First-principles data

The etch step (*O)SiF3 + HF(g) + MeOH(g) → *OH + CH3OH(g) + SiF4(g) (HF breaking the last Si-O back bond, with MeOH as the proton's relay; once the site has reacted with 2 HF) on α-cristobalite SiO2 cut along the (101) plane and hydroxylated to 4.9 Q³ Si–OH groups per nm² (1.63 nm² surface cell) was studied in HSE06-D3(BJ)//r2SCAN+rVV10 (remark: r2SCAN+rVV10 missed its lab check on barriers; the saddle may be that of another motion), where its activation barrier (from the adsorbed state) equals 0.64 eV, its transition-state energy (relative to the separated reactants) equals -0.55 eV, its reverse barrier (from the adsorbed products) equals 0.56 eV and its overall barrier (largest rise from any state to a later one, desorption included) equals 1.17 eV.